{"formula": "V_O defect in the interface region of Al2SiO5 on GaN(0001)", "case": "d = 1.1 Å into a-Al2SiO5 from interface 2 (GaN N face (000-1) / Al2SiO5), site bonded to 2×Al + 1×Si", "xc": "HSE06", "remark": "one site in one model; this method missed its lab check", "isotropic part of the 27Al hyperfine tensor at the atom with the largest spin, charge state +1 [MHz]": 155.6}